Calculated properties

With one-shot HSE06 on r²SCAN+rVV10 orbitals and geometries, we obtain for a free-standing (100) slab of monoclinic (P21/c) Hf0.5Zr0.5O2 with 6 cation layers (Hf/Zr alternating plane by plane, after adsorption of 1 H2O per side per 27 Å² cell) (remark: not checked against measurements; sensitive to the arrangement of H; the k-mesh can miss a band edge) an ionisation energy (mean of both faces) of 7.69 eV, an electron affinity E_vac − EC (avg. of both sides) of 2.09 eV and a calculated band gap Eg (counting any surface states) of 5.58 eV.

With DD-r²SCAN, we obtain for the N_O–F_O complex in monoclinic zirconia (most stable configuration of each charge state) (remark: not checked against measurements) an ε(-/0) − Ev of 5.69 eV, a pressure coefficient of the (0/-1) charge transition level with respect to the valence band edge of 22 meV/GPa and a pressure dependence of the (0/-1) level depth below EC, d(EC − ET)/dP of -20 meV/GPa.

With ωB97M-V without VV10//ωB97X-D3(BJ), we obtain for gaseous IrH(chd) (name: (1,3-cyclohexadiene)hydridoiridium) a permanent dipole moment (PDM) of 2.44 D.

With scalar-relativistic MP2, we obtain for a neutral S atom interacting with a neutral Ca atom in vacuum (lowest electronic state found, unrestricted calculation) (remark: unlike r2SCAN's) a net unpaired electron count at an internuclear distance of 0.7 Å of 2, a net unpaired electron count at an internuclear distance of 0.8 Å of 0.00 and a net unpaired electron count at an internuclear distance of 1.1 Å of 0.00.

Calculations on an O atom (bonded to 1 Ga and 2 Zn; 2.72 Å from the defect) at an O vacancy holding one H (charge -1; as H on metal; the missing O was bonded to 4 Zn; nearest metals Zn at 1.7 Å, Zn at 2.1 Å, Zn at 2.2 Å, Zn at 2.7 Å and Ga at 3.1 Å) in amorphous Ga-Zn-O with Ga:Zn = 1:5 with HSE06 on r²SCAN geometries (remark: such values missed their lab check; a learned potential made the glass; it may ionize in a larger cell; metals trap two of the electrons, and in HSE06 such forms are almost never as stable as charge +1) yield a NQCC C_Q for ¹⁷O of 4.68 MHz.

With HSE06 on r²SCAN geometries, we obtain for an O atom (bonded to 2 In and 1 Ga at 1.84 to 2.12 Å) in amorphous InGaZnO4 (cooled at 3 K/ps) (defect-free, quenched sample 4) (remark: such values missed their lab check; a learned potential made the glass) a NQCC C_Q for ¹⁷O of 5.30 MHz.

Calculations on the etch step (*Si)SiF3 + HF(g) → *SiH + SiF4(g) (HF breaking the last Si-Si back bond; once the site has reacted with 2 HF) on Si(100)-(2×1), with one H on each dimer atom (1.18 nm² cell) with transition-state theory on ωB97M-V//r²SCAN+rVV10 with a CCSD(T) cluster correction (remark: r2SCAN+rVV10 missed its lab check on barriers) yield a log10 of the pseudo-first-order rate constant in s⁻¹ per free site, from the gas at 1 Torr and 25 °C of -22.8, a log10 of the pseudo-first-order rate constant in s⁻¹ per free site, from the gas at 1 Torr and 250 °C of -12.0, a log10 of the pseudo-first-order rate constant in s⁻¹ per free site, from the gas at 1 Torr and 600 °C of -6.1, a common logarithm of the elementary-step rate constant in s⁻¹ at 25 °C, referenced to the adsorbed state of -16.9 and a common logarithm of the elementary-step rate constant in s⁻¹ at 250 °C, referenced to the adsorbed state of -4.7.

With HSE06 on r²SCAN geometries, we obtain for a Ga atom (bonded to 4 O; 4.00 Å from the defect) at an O vacancy (charge 0; the missing O was bonded to 1 Ga and 3 Zn; nearest metals Zn at 1.5 Å, Ga at 1.7 Å, Zn at 1.8 Å, Zn at 2.5 Å and Ga at 3.3 Å) in amorphous Ga-Zn-O with Ga:Zn = 1:1 (remark: such values missed their lab check; a learned potential made the glass; the sign means little, as η is near 1) a C_Q(⁷¹Ga) of -4.1 MHz.

With r²SCAN+rVV10//rev-vdW-DF2, we obtain for the reaction of MoO2Cl2(g) with 2 Si2Cl6(g) and 5 H2(g) to give MoSi2(s), 2 SiCl3OH(g) and 8 HCl(g) (remark: this method missed its lab check, putting depositions too far uphill) an electronic energy change of the reaction, ΔE of 1.34 eV, a thermodynamic driving force as ΔG of reaction at 200 °C, each gas at 1 bar of -0.03 eV, a thermodynamic driving force as ΔG of reaction at 300 °C, each gas at 1 bar of -0.35 eV and a thermodynamic driving force as ΔG of reaction at 400 °C, each gas at 1 bar of -0.67 eV.

Calculations on BN(ads) on Al3Ti(110) with Al termination with RPBE//rev-vdW-DF2 (remark: the same calculation in rev-vdW-DF2 missed its lab check) yield a ΔE_form with BH3, NH3 and H2 gases as the energy reference of -0.41 eV.

Calculations on the reaction Ru(chd)(CO)3 → Ru(chd)(CO)2* + CO* (Ru(chd)(CO)3 = tricarbonyl(1,3-cyclohexadiene)ruthenium) at a full inhibitor layer of bis(dimethylamino)dimethylsilane (bound by SiMe2(NMe2)2 → SiC4H12N* + C2H6N*; 1.1 per nm²), less one molecule per cell, on clean TiN(100) (1.78 nm² slab cell, gas phase at 10 Pa) with transition-state theory on r²SCAN+rVV10 (remark: not checked against measurements; no saddle was found; the product can fall back, so it assumes a further step that takes 1 s; the products lie above the transition state; with estimated vibrations) yield a lg(r_net / s⁻¹) per site, competing pathways excluded, T = 150 °C of -8.5, a lg(r_net / s⁻¹) per site, competing pathways excluded, T = 250 °C of -9.8 and a lg(r_net / s⁻¹) per site, competing pathways excluded, T = 350 °C of -10.7.

With r2SCAN, we obtain for Ca on In's site at the antiphase boundary on (110) in InP [F-43m] (after sliding sideways from the ideal structure, charge -1) a calcium Bader net charge at the nearest site to the fault plane of 1.41 e, a dNN(Ca), site closest to fault plane of 2.695 Å, a Bader charge on Ca in the bulk-like region far from the fault of 1.44 e and a distance between Ca and its closest neighboring atom, far from the fault of 2.725 Å.